rev-vdW-DF2 gives Mo3VS3Se5 (P3m1) a volume of 19.2 Å³ per atom.
optPBE-vdW gives tetragonal Cd4CsN2As (P4/mmm) a volume of 23.4 Å³ per atom.